Simulation summary

## CoPt2Ni3Si6 in P4mm, +1% uniaxial strain along [110], other dimensions held
r2SCAN meta-GGA results
average nearest-neighbor distance: 2.322 Å
minimum first-shell coordination distance d_min of Co: 2.223 Å
maximum first-shell bond length around cobalt: 2.457 Å